compound	case	method	remark	result
amorphous SiO2 with 4.1 OH/nm²	band of the Si-O stretch of OH bonded to Si (the 2nd highest in wavenumber of 3 such; 2 modes per cell) at the reacting site before the step O-H* + O-SiMe2(NMe2)* → (O)2SiMe2* + HNMe2 (earlier: SiMe2(NMe2)2 binds at O-H and loses NMe2 as HNMe2), 1.5 nm² cell	rev-vdW-DF2	one small patch, and a learned potential made the glass	mean length of the stretching bonds 1.611 Å
bare monoclinic HfO2(-111)	surface Hf atom (bonded to 6 O, and to C of the adsorbate; 1.1 Å below the adsorbate-free surface's top heavy atom) beside intact adsorbed CO, coverage 0.76 per nm²	r2SCAN+rVV10	-	shortest bond length Hf-O 2.05 Å; longest bond length Hf-O 2.27 Å; bond length Hf-C (to the adsorbate) 2.50 Å